Simulation summary

Calculations on Sr2PdZn (space group R3m) with LDA yield a DOS within ~0.4 eV of EF of 0.567 states/eV per atom.

With HSE06+BSE, we obtain for Ba2Se3(0 1 0) (space group P-1) (film thickness 4.9 Å) an Eb^exc of the direct-exciton ground state of 1.534 eV and a spectral position of the lowest-energy bright exciton of 1.816 eV.

With LDA, we obtain for Na_Ta (site 1 of 2) in 6R-Se2Ta (1/8 substitution) (remark: doubtful: it includes the strain energy of another functional's geometry) a ΔE_sub of 2.31 eV.

Calculations on Bi_Te (next to 3 Ba, 2 Ca and 1 Sr) in Ba2CaSrTe4 (space group P2/m) (1/16 substitution) with AM05 (remark: doubtful: it includes the strain energy of another functional's geometry) yield a ΔE_sub of 2.67 eV.